DFT results

low-cristobalite SiO2(101) with 4.9 single silanol groups per square nanometre, reaction O-Co(C5H5)* + H2O2 → O-Co(OOH)* + CpH (co-reactant's ligand exchange; following O-H* + CoCp2 → O-Co(C5H5)* + CpH; the grafted Co is bonded to one O and one OH of the surface), periodic surface cell, 1.63 nm²
functional: rev-vdW-DF2//r2SCAN+rVV10
remark: not checked against measurements; the reference surface isn't in its lowest form; the reference surface relaxed to a lower form; the surface rearranged as it relaxed
E_ads before reaction (negative = bound): -1.45 eV
reaction energy from separated reactants to separated products: 0.32 eV
reaction energy ΔE, separated reactants → adsorbed products (before desorption): -0.72 eV
desorption energy of the gas-phase product: 1.04 eV

clean Si(001)-2×1, strained by +1.5% in its plane, reaction SiH3CH3(g) → SiH2CH3* + H* (dissociative adsorption) at the two atoms of one dimer (bare Si and bare Si), 2.44 nm² cell
functional: HSE06-D3(BJ)//r2SCAN+rVV10
remark: not checked against measurements
E_ads before reaction (negative = bound): -0.75 eV